Rb2CdSnTe4 (space group I-42m) | HSE06+D3 | V/N 33.7 Å³ per atom
Ga₂₄OsB₇N₃₂ (space group P1) | DFT (r2SCAN) (remark: the magnetic order is undecided) | net magnetic moment μ 0.02 μB per atom
CdZn2Se3 (space group Cc) | TASK | computed bandgap 2.48 eV
HfTiRu₂ intermetallic (space group P4/mmm) | DFT (r2SCAN) | density ρ 11.37 g cm⁻³ | energy above the lowest-energy combination of other phases 30 meV per atom | cohesion energy 6.73 eV per atom | DOS at the Fermi level 0.19 per eV per atom
zirconium titanium nitride (ZrTiN₂) (space group R3̄m), (101̄4) surface | DFT (r2SCAN) | ΔE_F* (r2SCAN) -2.441 eV
yttrium indium selenide (YInSe₃) (space group R3m) | rev-vdW-DF2 | V/N 28.7 Å³ per atom
ThFeCo4 (space group P-6m2), (10-10) surface | DFT (r2SCAN) | molecular NH₃ adsorption energy (DFT, r2SCAN) -0.87 eV
Tl2TiO3 (space group Pnma), neutral O vacancy, O-rich | r²SCAN+rVV10 | E_form 4.58 eV
Sb₁₆Se₂₁S₃ (space group P1̄), K dopant on a Sb site (K_Sb) | the study of a defect (r²SCAN+rVV10, against HSE06's band edges) | E_form (mid-gap Fermi level, growth conditions favoring the defect) 0.46 eV
SrPd₂In₅ intermetallic (space group Immm) | DFT (r2SCAN) | net magnetic moment μ 0.00 μB per atom
CeAgCd intermetallic (space group P6₃/mmc) | DFT (r2SCAN) | ΔHf -0.31 eV per atom
BaMg₄Ga₂ intermetallic (space group Cmmm) | DFT (r2SCAN) | bulk elastic modulus 40 GPa